Simulation summary

According to PBEsol, a Pb-for-Bi substitution in half-Heusler DyPdBi (1/8 substitution) has a lattice constant a of 6.651 Å, a mean distance from the doped site to its 4 nearest neighbours of 2.869 Å and a change in volume per atom of 0.140 %.
According to optB88-vdW, the (10-10) surface of Mg4IrRh3 in R-3m, rhombohedral (6.3 Å thin film) has a work function of 4.49 eV.